Calculated properties

Formula  Space group  System  Functional  Remark  ω_max(Γ) [cm^-1]
K2SrCd2S4  C2/m  -  r2SCAN  without LO-TO splitting  299
Ba2HfZrO6  Fm-3m  -  PBEsol  without LO-TO splitting  804
RuW3CN3  Amm2  -  MACE-MPA-0 (machine-learned potential)  without LO-TO splitting  514
Gd3GaC  Pm-3m  -  optPBE-vdW  without LO-TO splitting  268
NaBi2TaO6  R3  +1.5% (10-10) biaxial strain  PBEsol  without LO-TO splitting  707
Hf2N2S  I4/mmm  -  WC  without LO-TO splitting  670
MgC2  P42/mnm  +1.6% biaxial strain in the (110) plane  LDA  without LO-TO splitting  1967
MgZn3Zr4Rh4  I4mm  under uniaxial strain of -1.6% in the [001] direction  PBEsol  without LO-TO splitting  326
MgLu3O  Pm-3m  -  HSE06  without LO-TO splitting  349
HfCuGa  P-6m2  -  PBEsol  without LO-TO splitting  259
In3AuBi4  I-42m  -  PET-OMAD-S (machine-learned potential)  without LO-TO splitting  137
InAu2Bi  Pmmn  -  SevenNet-0 (machine-learned potential)  doubtful: it relaxed to a cell whose proportions differ from the given one's by over 8%; without LO-TO splitting  137